First-principles data

* barium orthovanadate (Ba3V2O8) (No. 166), Te_V, Te doping level: 25%: DFT-HSE06 (remark: doubtful: a missing or small moment may come from starting with too little spin, or none) calculated largest energy gap near the Fermi level 2.367 eV, calculated electronic gap between occupied and empty levels 0.000 eV, M_tot per cell 0.000 Bohr magnetons, largest local magnetic moment (spin contribution) 0.000 Bohr magnetons; vs experimental value: undoped Ba3V2O8 (rhombohedral, R-3m): optical gap 4.0 eV (fundamental absorption boundary, optical absorption)